First-principles data

Sc3Ni8Ga intermetallic [R3m, No. 160] / r2SCAN meta-GGA / Sc 3d PDOS at EF (states/eV/Sc atom): 0.56 / Ni 3d PDOS at EF (states/eV/Ni atom): 0.77 / Ga 4s PDOS at EF (states/eV/Ga atom): 0.063 / Ga 4p PDOS at EF (states/eV/Ga atom): 0.60
MnCu12Zn3 intermetallic [P4/mmm, No. 123] / r2SCAN meta-GGA / Mn 3d PDOS at EF (states/eV/Mn atom): 0.36 / Cu 3d PDOS at EF (states/eV/Cu atom): 0.091 / Zn 3d PDOS at EF (states/eV/Zn atom): 0.006
thallium chromium zirconium selenide Tl3Cr2ZrSe6 [C2/m, No. 12] / r2SCAN+rVV10 / Tl 6s PDOS at EF (states/eV/Tl atom): 0.025 / Tl 6p PDOS at EF (states/eV/Tl atom): 0.31 / Cr 3d PDOS at EF (states/eV/Cr atom): 0.36 / Zr 4d PDOS at EF (states/eV/Zr atom): 0.15 / Se 4p PDOS at EF (states/eV/Se atom): 0.047
ScMgZn2 intermetallic [Fm-3m, No. 225] / r2SCAN meta-GGA / Sc 3d PDOS at EF (states/eV/Sc atom): 0.68 / Zn 3d PDOS at EF (states/eV/Zn atom): 0.007
marcasite-type MnSb2 / r2SCAN meta-GGA / Mn 3d PDOS at EF (states/eV/Mn atom): 0.39 / Sb 5s PDOS at EF (states/eV/Sb atom): 0.027 / Sb 5p PDOS at EF (states/eV/Sb atom): 0.28
Mg2HfRh3 intermetallic [P-3m1, No. 164] / r2SCAN meta-GGA / Hf 5d PDOS at EF (states/eV/Hf atom): 0.30 / Rh 4d PDOS at EF (states/eV/Rh atom): 0.28
Co6Zn2CN [P4/mmm, No. 123] / r2SCAN meta-GGA / Co 3d PDOS at EF (states/eV/Co atom): 0.72 / Zn 3d PDOS at EF (states/eV/Zn atom): 0.014 / C 2p PDOS at EF (states/eV/C atom): 0.15 / N 2p PDOS at EF (states/eV/N atom): 0.10
ScCoNiAl intermetallic [F-43m, No. 216] / r2SCAN meta-GGA / Sc 3d PDOS at EF (states/eV/Sc atom): 0.43 / Co 3d PDOS at EF (states/eV/Co atom): 0.27 / Ni 3d PDOS at EF (states/eV/Ni atom): 0.33 / Al 3p PDOS at EF (states/eV/Al atom): 0.26
MgRh3Al2 [P-3m1] / r2SCAN meta-GGA / Rh 4d PDOS at EF (states/eV/Rh atom): 0.28 / Al 3p PDOS at EF (states/eV/Al atom): 0.12
Y2Ag3GeTe6 [C2/m, No. 12] / r2SCAN+rVV10 / Ag 4d PDOS at EF (states/eV/Ag atom): 0.13 / Y 4d PDOS at EF (states/eV/Y atom): 0.10 / Ge 4s PDOS at EF (states/eV/Ge atom): 0.20 / Ge 4p PDOS at EF (states/eV/Ge atom): 0.14 / Te 5s PDOS at EF (states/eV/Te atom): 0.011 / Te 5p PDOS at EF (states/eV/Te atom): 0.49
CsTcBr6 [C2/m] / r2SCAN+rVV10 / Tc 4d PDOS at EF (states/eV/Tc atom): 0.79 / Br 4p PDOS at EF (states/eV/Br atom): 0.58
Sc2Fe3Ir intermetallic [P6_3/mmc, No. 194] / r2SCAN meta-GGA / Sc 3d PDOS at EF (states/eV/Sc atom): 0.37 / Fe 3d PDOS at EF (states/eV/Fe atom): 0.53 / Ir 5d PDOS at EF (states/eV/Ir atom): 0.37
Co2Ni6Rh [C2/m] / r2SCAN meta-GGA / Co 3d PDOS at EF (states/eV/Co atom): 1.02 / Ni 3d PDOS at EF (states/eV/Ni atom): 0.82 / Rh 4d PDOS at EF (states/eV/Rh atom): 0.70
vanadium nickel phosphide V4Ni2P3 [Amm2, No. 38] / r2SCAN meta-GGA / V 3d PDOS at EF (states/eV/V atom): 0.76 / Ni 3d PDOS at EF (states/eV/Ni atom): 0.29 / P 3p PDOS at EF (states/eV/P atom): 0.074
titanium ruthenium oxide TiRu3O8 [Immm, No. 71] / r2SCAN meta-GGA / Ti 3d PDOS at EF (states/eV/Ti atom): 0.060 / Ru 4d PDOS at EF (states/eV/Ru atom): 0.58 / O 2p PDOS at EF (states/eV/O atom): 0.084
potassium titanium sulfide KTiS2 [R3m, No. 160] / r2SCAN meta-GGA / Ti 3d PDOS at EF (states/eV/Ti atom): 0.96 / S 3p PDOS at EF (states/eV/S atom): 0.076